First-principles data

DFT-PBEsol predicts that a film, in (10-10) orientation, of YRhZn (~12 Å thick, indexed on the ordered crystal's axes, outermost Rh replaced by Co) has a density of electronic states g(E) within roughly 0.2 eV on either side of the Fermi level of 0.491 states/eV per atom.